Simulation summary

Crystal  Case  Functional  Remark  E(+1/0) − EV, with EV of Ge [eV]
interstitial hydrogen near the interface between GeO2 and Ge(111)  5.8 Å from interface 1 in a-GeO2, bonded to 1 O for q = +1 and to 1 O for q = -1  TASK  one site in one model; a metastable level in HSE06; includes a wider rearrangement of the stack; the H stays a proton, with its electrons on the stack's own atoms; its depth differs with its charge; the same calculation in HSE06 missed its lab check  0.60
interstitial hydrogen near the interface between HfO2 and Ge(001)  HfO2 on the lower Ge(001) face, interface 2, 2.3 Å into the Ge, bonded to 2 Ge for q = +1, to 1 Ge for q = -1  TASK  one site in one model; a metastable level in HSE06; the same calculation in HSE06 missed its lab check  0.36